Simulation summary

| compound | symmetry | system | theory | remark | result |
|---|---|---|---|---|---|
| MnFeNi₂(100) slab | I4̄m2, #119 | t_film = 5.2 Å | PBEsol | not the ground state; doubtful | DOS near E_F (about ±0.2 eV) 1.034 states/eV per atom |
| WC-type niobium mononitride(112̄0) slab | - | t_film = 7.3 Å | PBEsol | - | DOS near E_F (about ±0.2 eV) 0.549 states/eV per atom |
| TaTi₂Se₆ | C2/m, #12 | - | r2SCAN+SOC | - | DOS near E_F (about ±0.2 eV) 0.421 states/eV per atom |
| TiMoN2 | P-3m1 | (10-10) surface, 7.4 Å film | PBE | - | DOS near E_F (about ±0.2 eV) 0.586 states/eV per atom |
| tetragonal Fe2B | I4/mcm | (101) surface, 4.8 Å film | PBEsol | - | DOS near E_F (about ±0.2 eV) 0.821 states/eV per atom; DOS spin polarization near E_F -43.65 %; max. atomic spin moment m_s 2.306 μB |
| Ga₂CO(112̄0) slab | P3m1, #156 | t_film = 5.0 Å | r2SCAN | doubtful | DOS near E_F (about ±0.2 eV) 0.103 states/eV per atom |
| WC-type CrC | P-6m2 | (11-20) surface, 8.0 Å film | optB88-vdW | doubtful | DOS near E_F (about ±0.2 eV) 0.650 states/eV per atom |
| HfZrC2 | P4/mmm | - | SCAN | - | DOS near E_F (about ±0.2 eV) 0.120 states/eV per atom |
| AgIn | P3m1 | (11-20) surface, 6.2 Å film | LDA | doubtful | DOS near E_F (about ±0.2 eV) 0.291 states/eV per atom |
| Zr₂TiN₃(101̄0) slab | P3̄m1, #164 | t_film = 10.9 Å | PBE | - | DOS near E_F (about ±0.2 eV) 0.386 states/eV per atom |
| Hf3As2S3 | P-62m | (10-10) surface, 18.5 Å film | r2SCAN | - | DOS near E_F (about ±0.2 eV) 0.114 states/eV per atom |
| orthorhombic nickel germanide(001) slab | - | t_film = 8.6 Å | RPBE | - | DOS near E_F (about ±0.2 eV) 0.483 states/eV per atom |